Relaxed structures from a DFT study of interstitial N near the interface of SiO2 on Si3N4

They can include metastable forms and reference structures, such as a clean host or a free molecule. Learned potentials proposed many of the starting structures, and made any amorphous part.

A periodic cell (H11N82O75Si97, charge -3), relaxed in HSE06:
265
Lattice="11.3 0 0 0 11.3 0 0.0291 0.0511 25.4063" pbc="T T T"
Si 9.558 2.891 0.195
O 6.283 10.125 0.188
Si 6.825 8.598 0.289
Si 3.189 9.752 0.329
N 1.748 6.485 0.374
O 10.281 10.617 0.414
N 10.68 7.881 0.484
O 8.845 5.96 0.609
O 11.032 3.258 0.864
O 4.857 5.983 0.941
N 4.158 8.401 0.854
N 1.634 9.292 0.866
Si 0.9 2.12 0.958
N 3.757 11.163 1.099
Si 3.341 3.775 1.322
Si 5.954 4.841 1.258
Si 5.502 10.945 1.304
N 8.389 2.938 1.426
Si 9.957 6.68 1.513
N 6.218 1.098 1.586
O 2.373 2.501 1.568
N 4.943 3.526 1.817
N 6.593 7.952 1.89
Si 1.484 6.153 1.989
Si 10.361 11.127 1.989
N 11.158 5.593 2.081
N 0.362 1.033 2.175
Si 7.798 1.462 2.159
N 2.622 4.932 2.345
Si 5.008 8.45 2.408
N 8.861 0.287 2.496
N 7.026 5.247 2.558
Si 1.268 9.218 2.563
Si 5.491 2.164 2.726
Si 7.989 3.83 2.83
N 5.176 10.089 2.826
N 10.991 9.784 2.882
Si 3.727 11.049 2.879
Si 7.358 6.904 3.014
N 9.101 7.13 3.01
N 1.48 7.571 3.098
H 10.28 9.107 3.123
N 7.013 2.53 3.451
Si 10.924 4.653 3.486
H 3.555 6.983 3.521
N 2.339 10.232 3.491
N 4.247 1.284 3.636
N 4.373 7.528 3.735
H 9.635 1.163 3.817
Si 0.57 1.745 3.805
N 0.814 3.466 3.786
N 9.438 3.916 3.769
Si 2.318 4.259 3.87
N 10.372 1.36 4.529
Si 9.619 6.712 4.621
N 6.792 7.364 4.646
N 2.394 5.695 4.744
N 11.139 6.027 4.707
Si 1.314 6.943 4.732
N 1.868 1.172 4.877
N 3.366 3.535 5.019
Si 3.447 1.869 5.085
Si 1.833 10.748 5.072
H 7.388 2.453 5.201
N 8.431 5.55 5.247
Si 5.206 7.216 5.192
Si 9.014 3.985 5.468
N 0.294 10.399 5.705
Si 10.258 0.323 5.807
N 9.223 7.783 5.924
N 8.012 2.71 5.985
Si 3.268 4.995 5.969
Si 7.748 6.846 5.988
N 4.824 5.675 6.055
N 1.828 7.708 6.234
N 3.027 10.156 6.221
N 8.901 10.687 6.314
H 10.884 4.899 6.351
H 5.521 10.685 6.405
N 10.2 4.212 6.646
N 5.023 8.292 6.585
N 4.124 1.536 6.671
Si 3.312 8.543 6.807
Si 9.26 9.096 6.939
Si 4.243 11.136 6.946
N 10.714 0.849 7.35
N 2.236 5.171 7.383
Si 0.332 10.635 7.395
Si 5.749 5.274 7.458
N 6.947 6.566 7.456
Si 7.436 2.493 7.562
N 6.027 3.546 7.674
Si 1.802 6.796 7.75
N 7.648 9.177 7.774
Si 7.946 10.906 7.759
N 6.759 0.871 7.923
Si 6.279 8.151 7.875
N 10.731 9.294 7.994
Si 4.642 2.535 8.069
N 1.611 0.2 8.16
N 0.57 3.14 8.328
Si 10.238 3.773 8.252
N 3.135 7.693 8.34
Si 0.513 1.479 8.447
N 8.895 2.713 8.538
Si 1.936 4.064 8.641
N 4.19 10.833 8.681
N 3.242 3.083 8.871
N 4.854 5.537 8.87
N 0.566 6.955 8.961
Si 5.631 0.359 9.226
N 8.834 11.171 9.204
Si 0.234 8.609 9.321
Si 2.581 10.965 9.437
Si 4.264 7.017 9.454
N 5.576 8.153 9.485
Si 9.385 1.454 9.61
N 10.213 4.853 9.591
H 5.212 4.972 9.629
N 5.063 1.845 9.692
N 1.692 9.543 9.877
N 11.068 1.238 10.004
H 9.341 4.89 10.096
N 1.699 4.833 10.174
Si 0.236 5.738 10.214
N 6.427 10.651 10.311
Si 3.546 2.295 10.401
N 2.397 0.991 10.669
Si 8.012 11.179 10.692
N 10.918 8.684 10.917
Si 5.844 9.136 10.861
N 8.424 1.566 11.016
N 3.86 6.482 11.047
H 8.814 7.051 11.03
Si 0.644 0.832 11.403
Si 2.922 5.015 11.356
Si 1.197 9.194 11.48
N 3.7 3.484 11.671
Si 9.982 7.539 11.779
N 11.163 6.245 11.852
O 7.037 8.716 11.915
N 4.461 9.158 11.939
N 8.692 10.72 12.22
Si 3.776 7.612 12.338
N 1 10.653 12.296
N 2.048 7.981 12.388
Si 9.087 1.119 12.51
N 10.773 1.514 12.629
O 2.224 5.396 12.784
O 5.673 4.722 12.896
Si 1.155 6.603 12.95
Si 7.449 9.888 13.01
N 6.105 11.017 13.044
Si 4.59 3.514 13.196
N 9.605 8.172 13.316
Si 4.623 10.218 13.344
O 5.482 2.215 13.497
H 10.188 8.974 13.527
O 3.299 11.136 13.547
O 8.075 1.575 13.713
N 4.698 7.019 13.745
Si 1.745 10.715 13.83
Si 6.052 5.927 13.912
O 7.492 6.73 13.892
Si 6.531 1.106 13.954
O 1.31 2.884 14.002
Si 0.135 1.807 14.165
O 3.664 3.692 14.519
O 0.847 6.913 14.512
Si 8.443 7.914 14.548
O 0.879 0.452 14.669
O 1.66 9.368 14.67
N 7.585 9.412 14.661
N 4.871 9.502 14.907
O 10.332 2.162 15.266
Si 2.255 3.304 15.288
O 6.241 5.113 15.309
Si 4.575 7.863 15.255
O 6.389 0.508 15.466
Si 1.604 7.982 15.489
Si 6.299 10.165 15.644
O 3.116 7.543 15.831
O 9.184 7.73 15.951
O 1.509 4.471 16.051
O 2.423 1.911 16.189
O 5.731 7.351 16.298
Si 6.44 5.918 16.705
O 10.665 5.797 16.755
Si 10.454 2.055 16.893
O 0.931 8.271 16.913
Si 9.445 6.723 17.216
O 6.163 9.944 17.24
O 0.154 0.849 17.278
Si 1.763 0.912 17.33
O 7.952 6.03 17.26
O 8.985 1.746 17.424
O 2.093 10.597 17.409
O 11.151 3.319 17.487
Si 0.506 4.82 17.483
O 5.597 5.116 17.774
Si 1.377 9.301 18.105
O 1.94 5.32 18.25
O 4.746 2.778 18.384
O 9.755 7.532 18.586
O 7.044 0.598 18.66
O 2.362 1.534 18.695
O 7.296 3.214 18.694
Si 5.955 10.743 18.653
Si 8.083 1.812 18.75
Si 5.848 3.895 18.788
O 11.269 9.638 18.841
O 4.535 0.183 18.88
O 11.099 5.079 19.127
O 2.431 8.594 19.135
Si 3.895 1.649 19.167
Si 10.098 8.764 19.579
Si 1.251 5.237 19.74
O 8.654 9.452 19.822
O 6.125 9.693 19.879
O 8.944 1.538 20.065
O 5.699 4.57 20.225
O 4.111 6.727 20.266
Si 2.762 7.625 20.41
O 1.854 3.936 20.502
O 1.552 6.58 20.622
O 3.889 2.16 20.695
Si 7.417 9.622 20.867
O 10.674 8.634 21.105
Si 4.877 5.585 21.151
Si 3.008 3.316 21.425
Si 8.847 0.811 21.512
O 9.017 4.385 21.57
O 7.596 11.059 21.589
O 10.184 11.207 21.64
O 2.972 8.537 21.743
O 3.875 4.589 21.948
O 7.292 8.465 21.993
O 5.838 6.316 22.183
Si 10.848 9.86 22.182
O 1.116 10.235 22.393
O 8.707 1.903 22.651
O 2.378 2.543 22.669
Si 9.454 3.414 22.662
O 11.043 2.906 22.759
Si 6.85 7.248 22.993
Si 2.207 9.208 22.985
Si 1.115 3.041 23.529
O 8.107 6.386 23.519
O 10.17 9.4 23.571
O 1.355 4.689 23.756
O 1.3 8.13 23.804
O 3.632 6.548 24.059
O 3.215 9.849 24.089
N 9.189 3.969 24.312
N 6.067 7.747 24.454
Si 2.471 5.504 24.592
Si 8.232 5.282 24.698
O 1.2 1.971 24.78
H 9.676 1.559 25.121
Si 9.889 9.271 25.149
O 3.303 4.251 25.194
O 6.763 4.783 25.241
Si 4.644 7.166 25.196
O 8.382 8.813 25.33
Si 1.03 7.999 25.392

A periodic cell (H11N82O75Si97, net moment 1 μB), relaxed in HSE06:
265
Lattice="11.3 0 0 0 11.3 0 0.0291 0.0511 25.4063" pbc="T T T"
O 6.26 10.15 0.148
Si 9.614 2.847 0.164
N 1.707 6.462 0.334
Si 6.835 8.643 0.285
Si 3.187 9.755 0.312
N 10.663 7.917 0.447
O 10.311 10.676 0.37
O 11.139 3.163 0.615
O 8.786 6.123 0.578
N 4.154 8.409 0.848
N 1.632 9.29 0.841
O 4.854 5.993 0.941
Si 1.013 2.045 0.994
N 3.741 11.173 1.078
N 8.441 2.977 1.341
Si 5.934 4.86 1.301
Si 5.485 10.973 1.272
Si 3.35 3.797 1.384
N 6.206 1.134 1.529
Si 9.953 6.754 1.53
O 2.412 2.514 1.677
N 4.95 3.555 1.857
N 6.604 7.975 1.868
N 11.113 5.578 2.025
Si 1.452 6.159 1.971
Si 10.368 11.137 1.972
Si 7.792 1.48 2.095
N 0.357 1.05 2.187
N 2.599 4.963 2.346
N 8.857 0.312 2.404
Si 5.016 8.473 2.406
N 7.064 5.27 2.524
Si 1.27 9.227 2.55
Si 5.5 2.165 2.725
Si 8.021 3.852 2.803
N 10.986 9.791 2.843
N 5.188 10.116 2.793
Si 3.728 11.061 2.874
Si 7.364 6.939 3.022
N 9.105 7.177 3.008
N 1.455 7.573 3.068
H 10.278 9.141 3.153
N 7.051 2.545 3.374
Si 10.915 4.683 3.487
H 3.553 7.012 3.502
N 2.339 10.24 3.474
N 4.266 1.29 3.635
N 9.441 3.918 3.749
N 4.38 7.545 3.718
H 9.621 1.22 3.819
Si 0.566 1.768 3.83
N 0.799 3.489 3.766
Si 2.304 4.28 3.882
N 10.361 1.368 4.522
Si 9.619 6.74 4.627
N 6.787 7.384 4.633
N 2.397 5.717 4.739
N 11.137 6.047 4.673
Si 1.317 6.962 4.729
N 1.873 1.185 4.858
N 3.359 3.551 5.007
Si 3.451 1.885 5.089
Si 1.832 10.757 5.069
H 7.37 2.459 5.205
N 8.425 5.57 5.204
Si 5.2 7.232 5.192
Si 8.999 4.003 5.46
N 0.288 10.41 5.686
Si 10.246 0.326 5.803
N 9.22 7.793 5.925
N 7.996 2.73 5.971
Si 3.269 5.013 5.97
N 4.827 5.685 6.04
Si 7.744 6.857 5.982
N 1.82 7.728 6.224
N 3.029 10.172 6.206
H 10.873 4.919 6.348
N 8.89 10.693 6.304
H 5.519 10.701 6.392
N 10.182 4.237 6.633
N 5.019 8.305 6.577
N 4.12 1.553 6.668
Si 3.308 8.56 6.803
Si 9.255 9.108 6.945
Si 4.244 11.151 6.942
N 10.713 0.859 7.333
N 2.235 5.185 7.376
N 6.944 6.575 7.445
Si 0.33 10.644 7.385
Si 5.745 5.285 7.455
Si 7.426 2.505 7.559
N 6.02 3.559 7.67
Si 1.795 6.81 7.745
N 7.644 9.187 7.772
Si 7.936 10.919 7.753
N 6.749 0.884 7.917
Si 6.277 8.162 7.873
N 10.729 9.305 7.984
Si 4.638 2.551 8.075
N 1.607 0.208 8.15
Si 10.231 3.786 8.24
N 0.564 3.155 8.302
N 3.127 7.711 8.33
Si 0.511 1.493 8.429
N 8.891 2.723 8.519
Si 1.93 4.074 8.635
N 4.187 10.844 8.674
N 3.235 3.096 8.877
N 4.845 5.553 8.863
N 0.561 6.965 8.955
Si 5.625 0.372 9.226
N 8.831 11.186 9.194
Si 0.226 8.618 9.316
Si 4.254 7.032 9.447
Si 2.577 10.971 9.429
N 5.569 8.165 9.481
Si 9.379 1.471 9.598
N 10.204 4.861 9.579
H 5.212 4.993 9.623
N 5.057 1.857 9.696
N 1.684 9.553 9.878
N 11.063 1.257 9.986
H 9.326 4.908 10.074
N 1.689 4.838 10.171
Si 0.226 5.743 10.203
N 6.424 10.666 10.314
Si 3.539 2.302 10.404
N 2.391 0.995 10.668
Si 8.012 11.193 10.682
N 10.905 8.692 10.911
Si 5.838 9.15 10.855
N 8.421 1.583 11.007
N 3.839 6.499 11.041
H 8.795 7.058 11.044
Si 0.645 0.844 11.373
Si 2.912 5.024 11.352
Si 1.178 9.207 11.476
N 3.68 3.485 11.693
N 11.155 6.251 11.845
Si 9.974 7.545 11.773
O 7.026 8.735 11.92
N 4.452 9.175 11.938
N 8.69 10.741 12.219
Si 3.757 7.631 12.327
N 0.968 10.67 12.291
N 2.031 8.006 12.414
Si 9.082 1.143 12.499
N 10.779 1.556 12.606
O 2.22 5.406 12.786
O 5.651 4.741 12.888
Si 1.143 6.607 12.937
Si 7.436 9.918 12.997
N 6.09 11.041 13.059
Si 4.583 3.529 13.203
N 9.626 8.174 13.326
Si 4.607 10.233 13.339
O 5.472 2.24 13.548
H 10.174 9.008 13.504
O 3.269 11.126 13.565
O 8.077 1.587 13.72
N 4.677 7.035 13.746
Si 1.707 10.726 13.819
Si 6.041 5.956 13.883
O 7.484 6.753 13.884
Si 6.53 1.124 13.969
Si 0.151 1.845 14.12
O 1.326 2.94 14.062
O 0.84 6.87 14.523
Si 8.436 7.937 14.523
O 3.675 3.713 14.578
N 7.586 9.429 14.649
O 0.875 0.499 14.665
O 1.558 9.399 14.695
N 4.859 9.519 14.914
O 10.373 2.277 15.223
Si 4.542 7.884 15.243
Si 2.315 3.218 15.324
O 6.242 5.136 15.28
O 6.388 0.512 15.486
Si 1.56 7.992 15.463
Si 6.302 10.167 15.624
O 3.075 7.58 15.829
O 9.144 7.742 15.964
O 2.481 1.838 16.218
O 1.535 4.309 16.277
O 5.662 7.356 16.321
Si 6.377 5.93 16.675
Si 10.33 2.018 16.809
O 10.558 5.77 16.823
O 0.866 8.216 16.899
O 8.834 1.55 17.12
Si 9.342 6.752 17.221
O 6.212 9.902 17.235
O 0.156 0.977 17.291
Si 0.31 4.644 17.304
O 7.869 6.053 17.306
Si 1.762 0.88 17.368
O 2.003 10.555 17.5
O 10.667 3.373 17.593
O 5.532 5.064 17.703
Si 1.272 9.224 18.112
O 4.772 2.757 18.404
Si 8.041 1.734 18.501
O 7.358 3.198 18.583
Si 5.909 10.708 18.608
O 4.461 0.109 18.745
O 6.92 0.634 18.668
O 2.367 1.544 18.723
Si 5.894 3.88 18.718
O 0.94 5.072 18.716
O 9.707 7.446 18.657
O 11.15 9.631 18.784
Si 3.928 1.588 19.136
O 2.183 8.387 19.193
Si 10.034 8.757 19.572
O 9.121 1.412 19.653
O 8.613 9.48 19.819
O 6.099 9.787 19.938
O 5.877 4.643 20.138
O 3.933 6.535 20.182
Si 1.013 4.884 20.305
Si 2.6 7.438 20.455
O 4.077 2.001 20.694
O 2.103 3.752 20.652
O 1.428 6.359 20.847
O 10.893 4.315 20.92
Si 7.417 9.775 20.882
Si 4.948 5.599 21.05
O 10.644 8.627 21.086
Si 9.05 0.874 21.169
Si 3.345 3.179 21.52
O 10.31 11.248 21.52
O 7.726 11.276 21.483
O 2.932 8.377 21.739
O 9.159 2.308 21.954
O 4.179 4.494 21.952
O 5.836 6.551 21.972
Si 10.397 3.329 22.094
O 7.304 8.687 22.082
Si 10.894 9.871 22.135
O 1.17 10.196 22.318
O 0.272 2.506 22.767
O 2.895 2.451 22.867
Si 6.791 7.395 22.941
Si 2.218 9.147 22.962
O 9.796 4.458 23.195
O 8.012 6.389 23.393
O 10.181 9.494 23.525
Si 1.574 2.862 23.661
O 1.496 4.545 23.703
O 1.261 8.118 23.779
O 3.656 6.517 24.06
O 3.227 9.793 24.059
N 9.217 4.207 24.339
N 6.075 7.744 24.458
Si 2.499 5.483 24.608
Si 8.069 5.516 24.745
H 9.546 1.661 24.791
O 1.509 1.796 24.876
Si 9.897 9.33 25.112
O 3.301 4.22 25.238
O 6.734 4.778 25.237
Si 4.639 7.181 25.207
O 8.377 8.878 25.248
Si 1.02 8.005 25.374
